formula; case; theory; remark; thermochemical onset at 0 K [eV]
gas-phase dissociative electron attachment e⁻ + Bi(vinyl)2 → Bi(vinyl) + C2H3⁻; -; ωB97M-V//ωB97X-D3(BJ); not checked against measurements; 1.52
the gas-phase dissociative electron attachment e⁻ + AlH3(thf) → AlH3⁻ + THF; thf: tetrahydrofuran; CCSD(T)//ωB97X-D3(BJ); not checked against measurements; 0.72
gas-phase dissociative electron attachment e⁻ + YMe3 → YMe2⁻ + CH3; -; ωB97M-V//ωB97X-D3(BJ); not checked against measurements; 1.98
gas-phase dissociative electron attachment e⁻ + GaMe2Et → GaMe2 + C2H5⁻; -; PBE0-D3(BJ)//ωB97X-D3(BJ); not checked against measurements; 3.27
gas-phase ion-pair formation e⁻ + Zr(vinyl)Cl3 → ZrCl3⁻ + C2H3⁺ + e⁻; -; CCSD(T)//ωB97X-D3(BJ); "not checked against measurements; a ground state's spin is unsure"; 10.57
dissociative electron capture by gaseous CHBrI to give CBrI⁻ and atomic hydrogen; -; CCSD(T)//ωB97X-D3(BJ); not checked against measurements; 1.67
the gas-phase dissociative ionization e⁻ + SiF4(NH3) → SiF4⁺ + NH3 + 2 e⁻; -; B2GP-PLYP-D3(BJ)//ωB97X-D3(BJ); not checked against measurements; 15.64
gas-phase dissociative ionization e⁻ + ZnMe(NEtMe) → ZnMe + NEtMe⁺ (rearranged) + 2 e⁻; -; r2SCAN-D4//ωB97X-D3(BJ); not checked against measurements; 8.17
gas-phase electron-impact dissociative ionization CuS + e⁻ → S⁺ + Cu + 2e⁻; -; r2SCAN-D4//ωB97X-D3(BJ); not checked against measurements; 13.55
gas-phase electron-impact dissociative ionization e + CHBrI → CBrI⁺ + H + 2e; -; r2SCAN-D4//ωB97X-D3(BJ); not checked against measurements; 12.09
gas-phase electron-impact dissociative ionization e + GaOF → GaO⁺ + F + 2e; -; PBE0-D3(BJ)//ωB97X-D3(BJ); not checked against measurements; 14.27
the gas-phase dissociative electron attachment e⁻ + SiFI → SiI⁻ + F; -; CCSD(T)//ωB97X-D3(BJ); not checked against measurements; 4.60
dissociative electron capture by gaseous RuI(CO)2 to give Ru(CO)2⁻ and atomic iodine; -; PBE0-D3(BJ)//ωB97X-D3(BJ); not checked against measurements; 1.56
the gas-phase ion-pair formation e⁻ + C5F10O → CF3C(O)C(CF3)2⁺ (as loosely held pieces) + F⁻ + e⁻; parent molecule: perfluoro(3-methyl-2-butanone); ωB97M-V//ωB97X-D3(BJ); not checked against measurements; 8.82
gas-phase electron-impact dissociative ionization e + SbCl2(SH) → SbCl(SH)⁺ + Cl + 2e; -; PBE0-D3(BJ)//ωB97X-D3(BJ); not checked against measurements; 11.12
gas-phase dissociative electron attachment e⁻ + SnMe(OH)2 → SnMe(OH)⁻ + OH; -; PBE0-D3(BJ)//ωB97X-D3(BJ); not checked against measurements; 1.75
dissociative attachment process e + AlFBr2 → Br⁻ + AlFBr in the gas phase; -; r2SCAN-D4//ωB97X-D3(BJ); not checked against measurements; 0.85
the gas-phase dissociative electron attachment e⁻ + MoCpF → MoCp⁻ + F; -; ωB97M-V//ωB97X-D3(BJ); not checked against measurements; 5.56
gas-phase dissociative electron attachment e⁻ + AlMeI2 → AlI2 + CH3⁻; -; CCSD(T)//ωB97X-D3(BJ); not checked against measurements; 3.36
dissociative ionization of gaseous YCl2I into YClI + Cl⁺ + 2 e⁻ by electron impact; -; r2SCAN-D4//ωB97X-D3(BJ); not checked against measurements; 18.38
the gas-phase dissociative ionization e⁻ + Ru(EtCp)2 → Ru(EtCp) + EtCp⁺ + 2 e⁻; -; PBE0-D3(BJ)//ωB97X-D3(BJ); "not checked against measurements; a ground state's spin is unsure"; 13.67
dissociative electron ionisation of an isolated Hf(SH)3 molecule into Hf(SH)2⁺, neutral SH and 2 outgoing electrons; -; PBE0-D3(BJ)//ωB97X-D3(BJ); not checked against measurements; 10.94
gas-phase dissociative ionization e⁻ + YCl2(NEtMe) → YCl(NEtMe) + Cl⁺ + 2 e⁻; -; ωB97M-V//ωB97X-D3(BJ); not checked against measurements; 18.41
gas-phase dissociative ionization e⁻ + AsH2(NHMe) → AsH(NHMe)⁺ + H + 2 e⁻; -; PBE0-D3(BJ)//ωB97X-D3(BJ); not checked against measurements; 9.86
dissociative attachment process e + Ta(O)H → H⁻ + TaO in the gas phase; -; B2GP-PLYP-D3(BJ)//ωB97X-D3(BJ); "not checked against measurements; a ground state's spin is unsure"; 1.88
gas-phase ion-pair formation e⁻ + CF3CF=CHF → CHF=CF⁻ + CF3⁺ + e⁻; parent molecule: (Z)-1,2,3,3,3-pentafluoropropene; r2SCAN-D4//ωB97X-D3(BJ); not checked against measurements; 11.68
gas-phase dissociative ionization e⁻ + InMe2(OMe) → InMe2⁺ + OCH3 + 2 e⁻; -; B2GP-PLYP-D3(BJ)//ωB97X-D3(BJ); not checked against measurements; 9.18
gas-phase electron-impact dissociative ionization BaI + e⁻ → I⁺ + Ba + 2e⁻; -; B2GP-PLYP-D3(BJ)//ωB97X-D3(BJ); "not checked against measurements; the neutral has a lower form"; 13.76
dissociative attachment process e + SbO2Cl → Cl⁻ + SbO2 in the gas phase; -; ωB97M-V//ωB97X-D3(BJ); not checked against measurements; -1.16
gas-phase electron-impact dissociative ionization e + InHF2 → InF2⁺ + H + 2e; -; CCSD(T)//ωB97X-D3(BJ); not checked against measurements; 11.95
gas-phase dissociative electron attachment e⁻ + BMe2(iPr) → BMe2 + iPr⁻; -; PBE0-D3(BJ)//ωB97X-D3(BJ); not checked against measurements; 4.29
the gas-phase ion-pair formation e⁻ + SiF4(NH3) → SiF4⁻ + NH3⁺ + e⁻; -; r2SCAN-D4//ωB97X-D3(BJ); not checked against measurements; 10.50